Calculated properties

DFT (PBEsol) run on chalcopyrite AgInS₂ finished: formation energy per atom = -0.4 eV atom⁻¹
vdW-DF3-opt1 run on ScPO4 (P2/c) (remark: doubtful) finished: average electron effective mass = 1.24 m_e
r2SCAN meta-GGA run on Zr2CO (R-3m), +1% uniaxial strain along [0001] finished: calculated energy band gap = 0.0 eV
DFT (PBEsol) run on GeC (R3̄m), -0.5% isotropic strain within the (0001) plane finished: volume = 12 Å³ per atom